First-principles data

Formula; Space group; Case; experiment; Theory; Remark; Result
2H-MoTe2; P63/mmc; interstitial Al, in the growth that favours it most, with chemical potentials relative to the elements of -0.78 eV for Al; -; r²SCAN+rVV10 with HSE06 band edges; "a lower state may be missing; not checked against measurements"; "energy of formation for net charge +2 with the electron chemical potential at the VBM 1.71 eV; energy of formation for net charge +1 with the electron chemical potential at the VBM 1.90 eV; formation energy with the Fermi level at midgap 2.49 eV"
bare Ru(0001); -; "reaction [C2H3O2]* + MoO2Cl2 → Cl* + [C2H3O2]MoO2Cl* at a full inhibitor layer of acetic acid (bound by AcOH → C2H3O2* + ½ H2; 7.6 per nm²), less one molecule per cell,, 1.57 nm² cell"; -; optB88-vdW//r²SCAN+rVV10; not checked against measurements; E(adsorbed products) − E(separated reactants) -0.82 eV
aqueous-phase deprotonation [In(NH3)2(H2O)4]³⁺ → [In(NH3)2(OH)(H2O)3]²⁺ + H⁺; -; -; -; ωB97M-V/SMD//B3LYP-D4 with 12 explicit outer waters plus a DLPNO-CCSD(T) correction found without them; "the same calculation in ωB97M-V/SMD missed its lab check; the method's mean absolute error on like measurements is 1.9 log units"; acid dissociation constant (pKa) at 25 °C 0.9
amorphous InGaZnO4; -; "O atom (bonded to 2 In and 2 Zn; 3.72 Å from the defect) at an O vacancy holding one H (charge -1; as H on metal; the missing O was bonded to 2 Ga and 2 Zn; nearest metals Zn at 2.0 Å, Ga at 2.0 Å, Zn at 2.0 Å, Ga at 2.4 Å and Zn at 3.3 Å)"; -; HSE06 on r²SCAN geometries; "such values missed their lab check; a learned potential made the glass; metals trap two of the electrons, and in HSE06 such forms are almost never as stable as charge +1"; ¹⁷O C_Q -2.16 MHz
Cl substituting for Al at the Σ7 (321)[-111] symmetric tilt grain boundary in CsCl-type NiAl; -; one solute atom per 0.92 nm²; -; RPBE; not checked against measurements; Rice-Wang embrittlement energy per solute atom, signed negative for embrittlers and positive for cohesion enhancers, solute not redistributed after cleavage -2.82 eV
gaseous RhOBr; -; name: bromooxorhodium; -; ωB97M-V//ωB97X-D3(BJ); spin-contaminated; "weight of Br-centered 4p orbitals in the vertical-ionization hole orbital 72 %; weight of Rh-centered 4d orbitals in the vertical-ionization hole orbital 24 %; weight of O-centered 2p orbitals in the vertical-ionization hole orbital 4 %; r.m.s. radius of the orbital that loses an electron on vertical ionisation 1.7 Å"
gas-phase DEA pathway from Ir(O2CH)2 to the fragment anion O2CH⁻ and its neutral counterpart Ir(O2CH); -; -; -; r²SCAN-D4//ωB97X-D3(BJ); "not checked against measurements; a ground state's spin is unsure"; thermochemical threshold at 0 K 1.72 eV
CaPtIn; Pnma; r2SCAN structure, axes b < a < c; -; LAK + Boltzmann transport with a constant mean free path; not checked against measurements; "transverse orbital magnetoresistance Δρ/ρ at Bλ = 100 T nm (averaged over three axes) 3.1 %; transverse orbital magnetoresistance Δρ/ρ at Bλ = 1000 T nm (averaged over three axes) 59 %; longitudinal orbital MR (three-axis average, field × mean free path = 100 T nm) 1.5 %; longitudinal orbital MR (three-axis average, field × mean free path = 1000 T nm) 24 %"
monoclinic HfO2 (P21/c) with Sc on 6.25% of its metal sites, 1.56% of its O sites vacant as charge compensation and an extra 1.56% vacant without it; -; stress-free, one quasi-random Hf30Sc2O62 cell; -; r²SCAN+rVV10; not checked against measurements; "VRH bulk modulus 189 GPa; arithmetic mean of the Voigt and Reuss shear moduli 99 GPa"
water-induced splitting of the Si–N linkage of Si(NHSiH3)F2-NHSiH3 (a molecular model of silicon nitride) in aqueous media; -; 3 further explicit waters, in pure water, associative path; -; ωB97M-V/SMD//B3LYP-D4; this method missed its lab check; ΔGPC relative to isolated reactants (T = 25 °C) -25.1 kJ mol⁻¹
the aqueous cleavage of the Si-O bond of Si(CH(CH3)2)(OH)2-OSiH3 (a cluster model of a low-k film or a silane's monolayer) by water; -; 3 further explicit waters, in pure water, associative path; -; ωB97M-V/SMD//B3LYP-D4; this method missed its lab check; "maximum Gibbs energy rise from the reactants or any minimum to a later transition state at 25 °C 112.1 kJ mol⁻¹; log10(k_Eyring/s⁻¹) per bond at 25 °C in pure water -6.9"
vapor-phase ligand metathesis of MoF6 with AlH(CH3)2 giving MoHF5 and Al(CH3)2F; -; -; -; ωB97M-V//ωB97X-D3(BJ); -; "Eckart tunneling coefficient of the highest-lying transition state at 100 °C 1; Eckart tunneling coefficient of the highest-lying transition state at 200 °C 1; Eckart tunneling coefficient of the highest-lying transition state at 300 °C 1; Eckart tunneling coefficient of the highest-lying transition state at 400 °C 1"
gas-phase reaction MoH⁻ → Mo⁻ + H; -; -; -; ωB97M-V//ωB97X-D3(BJ); "not checked against measurements; a ground state's spin is unsure"; dissociation energy at 0 K 2.28 eV
a-TiO2 with a surface OH coverage of 4.1 per nm²; -; "reaction O-H* + Ru(EtCp)2 → O-Ru(EtCp)* + EtCpH (Ru(EtCp)2 = bis(ethylcyclopentadienyl)ruthenium) at a full inhibitor layer of pyridine (bound by pyridine + H* → C5H6N*; 1.4 per nm²), less one molecule per cell,, 1.46 nm² cell"; -; r²SCAN+rVV10; one patch of a glass that a learned potential made; "net Bader charge of the reacting H atom at the TS 0.41 e; net Bader charge of the reacting Ru atom at the TS 0.86 e; net Bader charge of the reacting C atom at the TS -0.18 e"
wurtzite AlN containing 25 at.% ytterbium relative to total cations; -; stress-free, one quasi-random Al36Yb12N48 cell; -; r²SCAN+rVV10; -; "Bader charge of Al (average) 2.49 e; Bader charge of Yb (average) 1.91 e; Bader charge of N (average) -2.35 e"
loss of one O atom from adsorbed HCO to the surface, forming CH* and O*, on Si-terminated CoSi2(111); -; -; -; RPBE//rev-vdW-DF2; not checked against measurements; reaction energy with each species adsorbed separately 0.50 eV
dissociative attachment process e + InF3 → F⁻ + InF2 in the gas phase; -; -; -; r²SCAN-D4//ωB97X-D3(BJ); not checked against measurements; thermochemical threshold at 0 K 0.99 eV
oxygen-deficient m-Hf0.75Zr0.25O2, S.G. P21/c, 4.69% of the oxygen sublattice vacant without charge compensation; -; stress-free, one quasi-random Hf24Zr8O61 cell; -; HSE06 on r²SCAN+rVV10 geometries; not checked against measurements; "energy of the highest filled state with respect to the polar Pca2_1 phase's, with the anions as the alignment reference 0.07 eV; E_CBM − E_CBM(polar Pca21 phase), aligned at the anions -0.02 eV"
TiN (titanium nitride); Fm-3m; (153) surface, unreconstructed, vicinal to N-ended (111), second lowest-energy edge termination in PBEsol at midway chemical potentials, whose least coordinated atom is N with 2 neighbours, stoichiometric; TiN (Fm-3m): work function = 4.7 eV; RPBE on rescaled PBEsol geometries; not checked against measurements; work function 5.71 eV
a 3-layer stack of WSi2N4 in AbBcBbA BcCaCcB AbBcBbA stacking; -; sites lettered from the bottom, anions in capitals; -; r²SCAN+rVV10; not checked against measurements; "CBM weight on layer 2 from the bottom 100 %; CBM weight on layer 3 from the bottom 0.00 %"
polar orthorhombic (Pca21) Hf0.5Zr0.5O2 with Ge on 3.12% of the cation sites and uncompensated vacancies on 3.12% of the O sites; -; stress-free, one quasi-random Zr16Hf15GeO62 cell, uniform polarization reversal through the tetragonal structure; -; LDA; "the same calculation in r2SCAN+rVV10 missed its lab check; real films switch at far lower fields"; "intrinsic coercive field from the maximum slope of the switching path, forward 12.9 MV/cm; intrinsic switching field from the maximum slope of the energy path, backward 7.1 MV/cm"
pristine Cu(111); -; methanethiol adsorbed, 0.88 nm² cell; -; optB88-vdW//r²SCAN+rVV10; not checked against measurements; molecular ΔE_ads (negative for binding) -0.71 eV
Ti-doped polar orthorhombic ZrO2 (Pca2₁) with Ti on 6.25% of cation sites; -; (111) film at +1% biaxial strain, one quasi-random Zr30Ti2O64 cell; -; r²SCAN+rVV10; -; "volume per cation 34.01 Å³; average polar anion displacement relative to the fluorite structure 0.260 Å; (σxx + σyy)/2 with z along the plane normal, tensile positive 2.6 GPa"
P_Mo in MoSi2(10-11) (hexagonal, Si termination, site depth 1.7 Å); -; P relaxes off the site; -; rev-vdW-DF2; metastable, as the impurity lies lower away from the site; "vertical position of P above the clean surface's outermost atoms -0.32 Å; P offset from the lattice site 1.67 Å; nearest-neighbor P–Si distance 2.24 Å; nearest-neighbor P–Mo distance 2.57 Å; net Bader charge of P -1.09 e; max. host atom displacement 0.98 Å"